| Formula | Space group | Case | Functional | Remark | Transition level above valence band (0/-1) [eV] |
|---|---|---|---|---|---|
| rhombohedral Bi2Te3 | R-3m, #166 | In_Bi | G0W0@r2SCAN + r2SCAN+rVV10 relaxation energies | spin-orbit coupling matters here, and is left out; a charge may not be stable; not converged with the cell's size; not checked against measurements | 0.81 |